DFT results

| Compound | Symmetry | System | experiment | Method | Calculated band-gap energy [eV] |
|---|---|---|---|---|---|
| intermetallic BaZrAg | P4/nmm | - | - | HSE06 | 0.00 |
| Zn$_{3}$Cd$_{3}$Se$_{2}$Te$_{4}$ | Cm | - | - | r²SCAN+D3(BJ) | 0.79 |
| Zn$_{4}$AsPN$_{6}$ | Cm | -1% equibiaxial strain in (010) | - | TPSS | 2.16 |
| Na$_{5}$H$_{4}$F | C2/m | - | - | r²SCAN | 4.50 |
| intermetallic MgScZnSn | F$\bar{4}$3m | - | - | HISS | 0.00 |
| PbSiGe$_{2}$ | Pmm2 | lattice parameters set to SnSiGe$_{2}$ values | - | LDA | 0.00 |
| LaPtBiO6 | P312 | - | - | LDA | 1.06 |
| intermetallic CaCoSn | P4/nmm | - | - | HISS | 0.00 |
| PtSe2 | R-3m | at 0.5 GPa | PtSe2 (1T, P-3m1): band gap 0.62 eV (film, bilayer, scanning tunneling spectroscopy) | rev-vdW-DF2 | 0.15 |
| intermetallic V$_{6}$PtZn | Pm$\bar{3}$ | - | - | HSE06 | 0.00 |
| Ti2BiSb3 | Fmm2 | - | - | PBEsol | 0.00 |
| intermetallic Al$_{4}$RhNi | I422 | - | - | AM05 | 0.00 |
| Ga$_{2}$InBP$_{4}$ | R3m | (0001)-plane biaxial strain: +1%, cell clamped out of plane | - | HSE06 | 0.83 |
| intermetallic MoRu$_{3}$Al$_{2}$ | Cmmm | - | - | PBEsol | 0.00 |
| Ge | P2$_{1}$/m | - | - | TASK | 0.42 |
| OsRuFe$_{2}$P$_{8}$ (osmium ruthenium iron phosphide) | C2/m | uniaxial strain ε = +2% along [001] | - | r²SCAN0 | 2.41 |